{"compound": "tetragonal Ni4Ti2HfSb4(110) surface", "space_group": "I-42m", "system": "outermost layer Ni, subsurface Ti2Sb2, from the bulk band edges", "method": "DFT-r2SCAN", "ionization energy [eV]": 4.73}
{"compound": "ZrNb3O6", "space_group": "R-3", "system": "(21-34) surface, ending in Zr0.5Nb0.5O2 (out of ZrNb3O6) over Zr0.5Nb2.5O4 (out of ZrNb3O6) and ZrNb3O6, from the bulk band edges", "method": "DFT-r2SCAN", "ionization energy [eV]": 3.50}
{"compound": "orthorhombic Ag2O3 (disilver trioxide)", "space_group": "Fdd2", "system": "(111) surface, outermost layer O, subsurface AgO, from the bulk band edges", "method": "DFT-HSE06", "ionization energy [eV]": 7.91}
{"compound": "rhombohedral Hf7Ca2O16(01-12) surface", "space_group": "R-3", "system": "outermost layer O, subsurface O and Hf, from the bulk band edges", "method": "DFT-HSE06", "ionization energy [eV]": 7.07}
{"compound": "rhombohedral B4C", "space_group": "R-3m", "system": "(0001) surface, ending in 3 B over C, from the bulk band edges", "method": "DFT-HSE06", "ionization energy [eV]": 5.89}
{"compound": "changchengite (IrBiS)", "system": "(100) surface, outermost layer BiS, subsurface Ir, from the bulk band edges", "method": "DFT-r2SCAN", "ionization energy [eV]": 5.01}
{"compound": "rhombohedral BiCaO3(11-20) surface", "space_group": "R3", "system": "outermost layer 2 O, subsurface O, from the bulk band edges", "method": "DFT-HSE06", "ionization energy [eV]": 5.97}
{"compound": "orthorhombic LiK3P2O7(010) surface", "space_group": "C2221", "system": "outermost layer Li, subsurface half a plane of K and 2 O, from the bulk band edges", "method": "DFT-r2SCAN", "ionization energy [eV]": 4.97}